Simulation summary

monoclinic MoGa₆In₈SiF₃₂ [C2/m, no. 12] was studied in r²SCAN, where its maximum atomic magnetic moment μ_max equals 2.06 μB, its saturation magnetisation μ_0M_s equals 0.00 T and its energy of the lowest non-ferromagnetic order relative to the ferromagnetic state equals -1 meV per magnetic atom. monoclinic MoTaC [C2/m, no. 12] was studied in r²SCAN, where its calculated E_gap equals 0.00 eV. Within r²SCAN, orthorhombic Ga₆MoHf [Cmmm, no. 65] is found to have a shear modulus of 87 GPa and an E of 214 GPa. Within r²SCAN, ZnGeN2 [Pca21] is found to have an enthalpy of formation of -0.33 eV per atom. rhombohedral Nb₇GaO₁₂ [R3, no. 146] was studied in r²SCAN, where its net magnetic moment μ equals 0.00 μB per atom. Within r²SCAN, MgSi2O5 [C2/c] is found to have an E_hull (compound itself excluded from the hull) of 97 meV per atom. monoclinic AgCu₂Na₂KP₂ [P2/c, no. 13] was studied in r²SCAN, where its shear modulus equals 21 GPa and its E equals 54 GPa. hexagonal In₂Ti₇B₁₂ [P6̄m2, no. 187] was studied in r²SCAN, where its elongation of the Wulff polyhedron equals 1, its Wulff shape flatness equals 10.25, its area fraction of the dominant facet family in the Wulff shape equals 83 %, its weighted surface energy γ̄ (Wulff shape) equals 0.75 J/m2 and its Wulff crystal sphericity equals 0.44. Within r²SCAN, monoclinic YPb₂SbO₆ [P2₁/c, no. 14] is found to have an enthalpy of formation of -2.06 eV per atom. cubic Cu₃CaO₄ [Pm3̄n, no. 223] was studied in r²SCAN, where its net magnetic moment μ equals 0.00 μB per atom. Within r²SCAN, the (301) surface of Pd4TlSb12 [Im-3] is found to have a surface formation energy of 0.52 J/m2. a (1 0 0)-oriented spinel zirconium(IV) nitride surface was studied in r²SCAN (remark: may be polar), where its surface formation energy equals 2.42 J/m2.